Crystal; Symmetry; Functional; Volume [Å³ per atom]
Al2Cu4Ce; I4/mmm, tetragonal; r²SCAN; 15.2
ZnAu2Mg3; P-3m1, trigonal; r²SCAN; 17.4
LiInO2 (lithium indium oxide); I41/amd, tetragonal; r2SCAN+rVV10; 10.7
GaIr2Ca2; C2/c, monoclinic; r2SCAN+rVV10; 20.5